an α-In2Se3-type monolayer of In2Se3, lowest form kept from a search in a 3×1 cell, on the polar form's lattice, space group P1; r2SCAN+rVV10 (remark: not checked against measurements; only roughly relaxed, and may have returned to the polar or another known form); total energy referenced to the polar state 0 meV per 5-atom cell; magnitude of the electrostatic potential step across it 0.100 V; out-of-plane distance Δz between the two surface atomic planes 6.45 Å
1L-Ga2Se3 (α-In2Se3 type), in a form with sixfold metals and the middle anion centred (AbCaB), on the polar form's lattice; DFT-r2SCAN (remark: not checked against measurements); total energy referenced to the polar state 518.63 meV per 5-atom cell
1L-In2S3 (α-In2Se3 type), in a form with sixfold metals and the middle anion moved towards a lower metal, on its own relaxed lattice; r2SCAN+rVV10 (remark: not checked against measurements); total energy referenced to the polar state -49.83 meV per 5-atom cell